Computed values

MACE-MPA-0 (machine-learned potential) run on ordered Hf0.8Zr0.2N in Immm finished: polycrystalline shear modulus in the Voigt-Reuss-Hill approximation = 127.1 GPa, Hill Young's modulus E_H = 330.1 GPa, Poisson's ratio from the Hill-averaged bulk and shear moduli = 0.299, speed of sound (longitudinal, polycrystalline) = 5.987 km s⁻¹, transverse elastic wave velocity in the polycrystal = 3.208 km s⁻¹, θ_D from the mean sound velocity = 469.0 K
SevenNet-l3i5 (machine-learned potential) run on CoAgAl4 in R-3m finished: elastic stiffness coefficient c44 = 25.44 GPa
DFT (LDA) run on LiBi8InTe14 in P2/m finished: formation enthalpy = -0.3 eV/atom
DFT-PBEsol run on ilmenite cadmium metastannate, (0001) surface plane, 20.0 Å film finished: electron affinity χ = 5.1 eV
DFT-PBE run on InAlO3 in R32 finished: V/N = 11 A^3/atom
DFT-PBEsol run on ordered TiPtGe0.5Si0.5 in R3m, (11-20) surface plane, 8.3 Å film finished: ionization potential = 4.3 eV
vdW-DF-cx run on wurtzite indium nitride, (11-20) surface plane, 7.1 Å film finished: calculated band gap = 0.6 eV [lab value: bulk InN (P63mc): band gap 0.7 eV (300 K, direct)]
MACE-MPA-0 (machine-learned potential) run on Ta3HfNbC5 in Cm finished: polycrystalline shear modulus in the Voigt-Reuss-Hill approximation = 67.95 GPa, Hill Young's modulus E_H = 188.2 GPa, frequency of the highest optical mode at Γ in the computed cell = 575.5 cm⁻¹, E_mix (ref. Ta3Nb2C5 and Ta3Hf2C5, both Cm) = 1.397 meV/atom, Poisson's ratio from the Hill-averaged bulk and shear moduli = 0.384, speed of sound (longitudinal, polycrystalline) = 5.467 km s⁻¹